At the HSE06 level, Ba₃GeSe₅ [I4/mcm] shows a calculated smallest direct gap of 1.788 eV.